| formula | space group | system | theory | remark | result |
|---|---|---|---|---|---|
| lithium niobate-type magnesium metatitanate | - | Ir atom occupying a Ti lattice site (IrTi), 12.5% Ir | PBEsol | - | net spin moment of the cell 1 μB; largest spin moment on one atom 0.491 μB |
| monoclinic BaLaNiBiO6 | Cm, monoclinic | neutral O vacancy (VO) (site 3 of 4), 30-atom cell | HSE06 | doubtful: the cells may be in different spin or electronic states, so their differences needn't come from the stated change | net spin moment of the cell 6 μB |
| tetragonal BaCa2LaNi | P4/mmm, tetragonal | - | LDA | - | density of states within about 0.4 eV of the Fermi level 1.024 states/eV per atom |
| monoclinic Si11C3 | Cm, monoclinic | neutral Si vacancy (VSi) (site 6 of 11), 42-atom cell | PBEsol | doubtful: a label or description may not fit the structure that was computed | density of states within about 0.4 eV of the Fermi level 0.189 states/eV per atom |
| orthorhombic ZrTiPt2Si2 | Pmc21, orthorhombic | - | HSE06 | - | density of states within about 0.4 eV of the Fermi level 0.182 states/eV per atom |
| trigonal Cu2Al3 | P-3m1, trigonal | Ga atom occupying an Al lattice site (GaAl) (6-fold site), 1 in 18 | BEEF-vdW | - | density of states within about 0.4 eV of the Fermi level 0.290 states/eV per atom |
| trigonal La9In3O2 | P-3m1, trigonal | Ge atom occupying an In lattice site (GeIn) (site 2 of 2), 1 in 6 | PET-OMAD-S (machine-learned potential) | - | substitution energy -0.33 eV |
| tetragonal NiIn2Te4 | I-4, tetragonal | neutral Ni-on-In antisite (NiIn) (site 1 of 2), 35-atom cell | EV93 | - | density of states within about 0.4 eV of the Fermi level 0.789 states/eV per atom |
| orthorhombic Cs4Cu2SbBi | Amm2, orthorhombic | neutral Sb vacancy (VSb), 32-atom cell | r2SCAN+D3(BJ) | - | calculated widest gap near the Fermi level 0.790 eV; calculated gap between filled and empty levels 0.080 eV |
| orthorhombic ScHfZr6 | Amm2, orthorhombic | vanadium atom occupying a Hf lattice site, 1 in 4 | HSE06 | - | density of states within about 0.4 eV of the Fermi level 0.626 states/eV per atom |
| rhombohedral Sn2AsTe | R3m, rhombohedral | Al atom occupying an As lattice site (AlAs), 1 in 7 | r2SCAN+SOC | - | density of states within about 0.4 eV of the Fermi level 0.399 states/eV per atom |
| cubic Ti2CrCo | Fm-3m, cubic | - | r2SCAN | doubtful | elastic constant C12 72.40 GPa; elastic constant C44 72.87 GPa; largest spin moment on one atom 2.521 μB; Poisson's ratio (Hill average) 0.255; longitudinal speed of sound in a polycrystal 5.447 km/s; transverse speed of sound in a polycrystal 3.123 km/s |